With PBEsol, we obtain for Co2Al2Si in P-3m1 (remark: without LO-TO splitting) a maximum zone-center phonon frequency (no LO-TO splitting) of 394 cm-1.

With HISS, we obtain for La2AgAl7 in P4mm a lowest zone-center optical phonon frequency (negative if imaginary) of 63.60 cm-1.

Calculations on trigonal potassium sodium copper selenide (KNaCu2Se2) in P-3m1, #164 with LDA (remark: doubtful: it includes the strain energy of another functional's geometry) yield a heat of formation of -0.64 eV per atom.

Calculations on orthorhombic indium gallium nitride (In2Ga3N5) in Imm2, #44 with PBEsol yield a CBM effective mass of 0.07 m₀.

Calculations on W4NiGaC2 in P-6m2 with LDA (remark: doubtful: the average over energy may be far from the value at the Fermi level itself, and can even change the other way) yield a mean density of states in a window of roughly ±0.2 eV centred on E_F of 0.657 states/eV per atom.

Calculations on orthorhombic Ti6Cd2Cu intermetallic in Fmmm, #69 (+1.5% strain applied along the [010] axis) with PET-MAD-S 1.6 (machine-learned potential) (remark: without LO-TO splitting) yield a maximum zone-center phonon frequency (no LO-TO splitting) of 269 cm-1.

Calculations on tetragonal KAg2PSe4 in I-42m, #121 with PBEsol yield a heat of formation of -0.35 eV per atom.

Calculations on tetragonal calcium iridium gallium silicide (Ca2Ir2GaSi) in P4mm, #99 with r2SCAN yield a mean atomic volume of 20.4 Å³/atom.

Calculations on Pb3SeTe2 in Immm with PBEsol (remark: without LO-TO splitting) yield a maximum zone-center phonon frequency (no LO-TO splitting) of 118 cm-1.

Calculations on tetragonal indium gallium aluminum nitride (In2Ga2AlN5) in I-4m2, #119 with r2SCAN yield a directionally averaged hole effective mass (harmonic mean) of 0.327 m₀.

Calculations on monoclinic Au2HgSnS3Te in Cm, #8 with r2SCAN yield an average nearest-neighbor distance at the 4-coordinate Hg site of 2.735 Å.

Calculations on hexagonal Hf4CuC2S in P-6m2, #187 with PBEsol yield a heat of formation of -0.94 eV per atom.